Simulation summary

[r²SCAN+rVV10 on rescaled r²SCAN geometries] zirconium disilicide (ZrSi2) [Cmcm, No. 63], He trapped at a vacancy of Zr, He coordinated by 10 Si (remark: not checked against measurements): interstitial He–vacancy binding energy without zero-point correction (positive = attractive) = 2.35 eV, zero-point-corrected vacancy binding energy E_bind of interstitial He (ZPE from r2SCAN, positive when binding is favorable) = 2.39 eV
[RPBE on rescaled r²SCAN geometries] NiAl [Pm-3m], He trapped at a vacancy of Ni, He next to 8 Al and 6 Ni (remark: not checked against measurements): interstitial He–vacancy binding energy without zero-point correction (positive = attractive) = 2.92 eV, zero-point-corrected vacancy binding energy E_bind of interstitial He (ZPE from r2SCAN, positive when binding is favorable) = 2.92 eV